Computed values

## monoclinic NbAlO4, (001)-oriented surface, d_slab = 12.4 Å
DFT-PBE results
electron affinity: 3.57 eV

## GaInNAs (No. 156)
PW91 results
density of states within about 0.2 eV of the Fermi level: 0.346 states/eV per atom

## brucite-type H2NiO2, nanosheet, 3-layer
LDA+U results
electron affinity: 1.35 eV

## SnHfO4 (No. 14)
DFT-r2SCAN results
energy of formation: -2.87 eV/atom

## NiAgSrAs2 (No. 119), (100)-oriented surface, d_slab = 6.4 Å
DFT-r2SCAN results
density of states within about 0.2 eV of the Fermi level: 0.479 states/eV per atom

## CsRbAgSbCl6 (F-43m)
HSE06@PBE results
calculated band gap: 2.16 eV

## ZrGeO4 (No. 65), (010)-oriented surface, d_slab = 10.1 Å
SevenNet-0+D3(BJ) (machine-learned potential) results
surface energy: 1.38 J/m2

## WGe2 (No. 71), W-site Hf, doped at 1 in 9, biaxially strained by +0.8% in the (100) plane
DFT-PBE results
substitution energy: -1.20 eV